{"formula": "alpha-BeO", "case": "Sb_Be, defects of charge +1 at 1 × 10²⁰ cm⁻³, no scattering by free electrons or holes", "xc": "HSE06 (partly with r2SCAN force constants) + T-matrix and Boltzmann transport", "remark": "the same calculation in r2SCAN missed its lab check on dopants that give free carriers", "avg. phonon-defect scattering rate (ΔM only, f = 3 THz) [ns⁻¹]": 24, "avg. phonon-defect scattering rate (ΔM only, f = 4 THz) [ns⁻¹]": 370, "avg. phonon-defect scattering rate (ΔM only, f = 6 THz) [ns⁻¹]": 140, "avg. phonon-defect scattering rate (ΔM only, f = 8 THz) [ns⁻¹]": 59, "avg. phonon-defect scattering rate (ΔM only, f = 12 THz) [ns⁻¹]": 49, "avg. phonon-defect scattering rate (ΔM only, f = 16 THz) [ns⁻¹]": 68}
{"formula": "2H-AlN", "case": "Mn_Al, q = -1, S = 5/2, without phonon–carrier scattering, n_def = 1×10²⁰ cm⁻³", "xc": "PBEsol (partly with r2SCAN force constants) + T-matrix and Boltzmann transport", "remark": "the same calculation in r2SCAN missed its lab check on dopants that give free carriers; leaves out scattering by the defect's spin or reorientation", "avg. phonon-defect scattering rate (ΔM only, f = 2 THz) [ns⁻¹]": 0.16, "avg. phonon-defect scattering rate (ΔM only, f = 3 THz) [ns⁻¹]": 0.99, "avg. phonon-defect scattering rate (ΔM only, f = 4 THz) [ns⁻¹]": 4.3, "avg. phonon-defect scattering rate (ΔM only, f = 6 THz) [ns⁻¹]": 64, "avg. phonon-defect scattering rate (ΔM only, f = 8 THz) [ns⁻¹]": 46, "avg. phonon-defect scattering rate (ΔM only, f = 12 THz) [ns⁻¹]": 36}
{"formula": "periclase (MgO)", "case": "Zn_Mg, with 1 × 10²⁰ cm⁻³ of charge-neutral defects", "xc": "PBEsol (partly with r2SCAN force constants) + T-matrix and Boltzmann transport", "remark": "the same calculation in r2SCAN missed its lab check", "avg. phonon-defect scattering rate (ΔM only, f = 2 THz) [ns⁻¹]": 0.35, "avg. phonon-defect scattering rate (ΔM only, f = 3 THz) [ns⁻¹]": 2.6, "avg. phonon-defect scattering rate (ΔM only, f = 4 THz) [ns⁻¹]": 16, "avg. phonon-defect scattering rate (ΔM only, f = 6 THz) [ns⁻¹]": 160, "avg. phonon-defect scattering rate (ΔM only, f = 8 THz) [ns⁻¹]": 32, "avg. phonon-defect scattering rate (ΔM only, f = 12 THz) [ns⁻¹]": 18}
{"formula": "zinc-blende GaP", "sg": "F-43m", "case": "Zn on Ga's site, charge -1, no free-carrier scattering, 1e20 defects/cm³", "xc": "PBEsol (partly with r2SCAN force constants) + T-matrix and Boltzmann transport", "remark": "the same calculation in r2SCAN missed its lab check on dopants that give free carriers", "avg. phonon-defect scattering rate (ΔM only, f = 0.5 THz) [ns⁻¹]": 4.3e-05, "avg. phonon-defect scattering rate (ΔM only, f = 1 THz) [ns⁻¹]": 0.00080, "avg. phonon-defect scattering rate (ΔM only, f = 1.5 THz) [ns⁻¹]": 0.0054, "avg. phonon-defect scattering rate (ΔM only, f = 2 THz) [ns⁻¹]": 0.029, "avg. phonon-defect scattering rate (ΔM only, f = 3 THz) [ns⁻¹]": 0.46}